[transition-state theory on optB88-vdW//r2SCAN+rVV10] amorphous HfO2 with 6.7 OH per nm², reaction Hf(NEtMe)4 → HfC12H32N4(H)* (in which the surface's O-H bond parts, with what it took from the surface in brackets; Hf(NEtMe)4 = tetrakis(ethylmethylamido)hafnium) at a full inhibitor layer of ethanol (bound by EtOH + OH* → C2H5O* + H2O; 5.9 per nm²), less one molecule per cell,, 1.19 nm² cell, gas at 10 Pa (remark: not checked against measurements; an unconfirmed saddle; crowded by its periodic images; one patch of a glass that a learned potential made; with estimated vibrations): Arrhenius activation energy Ea with the adsorbed state as initial state, T = 250 °C = 0.66 eV, log10 of the forward rate constant from the adsorbed state (s⁻¹) at 250 °C = 5.6, log10 of the forward rate per site in s⁻¹ at 250 °C, ignoring the reverse reaction = 0.9